First-principles data

When the reaction SiH2Cl2(g) → SiHCl2* + H* (dissociative adsorption) at two bonded surface atoms (bare Ge and bare Ge) on Si(110) with H termination away from the reaction site (lateral cell area of 1.25 nm²) is calculated with HSE06-D3(BJ)//r²SCAN+rVV10 (remark: not checked against measurements), the adsorption energy before reaction (negative if bound) is -0.55 eV and the reaction energy (from the separated reactants to the product) is -2.01 eV. When the reaction BCl3(g) + H* → BCl2* + HCl(g) (exchange with a surface group; the two bonds swap partners) at a surface Si atom at a step's edge on H-terminated Si(001)-(2×1) with nonrebonded SB steps (lateral cell area of 4.73 nm²) is calculated with ωB97M-V//r²SCAN+rVV10 (remark: not checked against measurements), the adsorption energy before reaction (negative if bound) is -0.37 eV, the reaction energy (from the separated reactants to the separated products) is 0.55 eV, the reaction energy (from the separated reactants to the adsorbed products, before desorption) is 0.34 eV and the desorption energy of the gaseous product is 0.21 eV. We ran ωB97M-V//r²SCAN+rVV10 on the reaction O-Si(nPr)(OMe)2* + H2O → O-Si(nPr)(OH)(OMe)* + MeOH (co-reactant's ligand exchange; following O-H* + Si(nPr)(OMe)3 → O-Si(nPr)(OMe)2* + MeOH; the grafted Si is bonded to one O of the surface) on amorphous SiO2 surface with an OH density of 4.1 nm⁻² (lateral cell area of 1.45 nm²) (remark: not checked against measurements; one patch of a glass that a learned potential made) and found that its adsorption energy before reaction (negative if bound) is -0.33 eV, its reaction energy (from the separated reactants to the separated products) is 0.16 eV, its reaction energy (from the separated reactants to the separated products, at the best site found) is 0.09 eV, its reaction energy (from the separated reactants to the adsorbed products, before desorption) is -0.15 eV and its desorption energy of the gaseous product is 0.31 eV. When the etch step SF4(g) → F (on 1 Mg) + SF3 (on 2 Mg and 1 O) (SF4 breaking its S-F bond) on clean MgO(100) surface (1.41 nm² slab model) is calculated with RPBE//r²SCAN+rVV10 (remark: not checked against measurements; the path starts from an adduct), the adsorption energy before reaction (negative if bound) is -0.37 eV.